First-principles data

Calculations on the reaction O-H* + MoOF4 → O-MoOF3* + HF on a-TiO<sub>2</sub> with an OH site density of 4.1 sites/nm² (1.46 nm² supercell, gas pressure 10 Pa) with transition-state theory on rev-vdW-DF2//r2SCAN+rVV10 (remark: this method missed its lab check on sticking probabilities; one patch of a glass that a learned potential made) yield a Arrhenius activation energy of the reaction from the adsorbed state (250 °C) of 0.48 eV, a log10 of the rate constant of the reaction from the adsorbed state in s⁻¹ (250 °C) of 8.1, a log10 of the reverse rate constant in s⁻¹ (250 °C) of 11.4 and a log10 of the reaction probability per collision (250 °C) of -0.5.
Calculations on the reaction O-H* + Mo(MeCp)(CO)2(NO) → O-Mo(CO)2(NO)* + MeCpH (Mo(MeCp)(CO)2(NO) = dicarbonyl(methylcyclopentadienyl)(nitrosyl)molybdenum) on TiN(111) capped by 1 ML O in the next-layer N positions, with one in three O bearing H (0.93 nm² supercell, gas pressure 10 Pa) with transition-state theory on optB88-vdW//r2SCAN+rVV10 (remark: r2SCAN+rVV10 missed its lab check on sticking probabilities; the path was followed in a higher electronic state) yield a Arrhenius activation energy of the reaction from the adsorbed state (250 °C) of 1.33 eV, a log10 of the rate constant of the reaction from the adsorbed state in s⁻¹ (250 °C) of -0.6, a log10 of the reverse rate constant in s⁻¹ (250 °C) of 5.6 and a log10 of the reaction probability per collision (250 °C) of -9.9.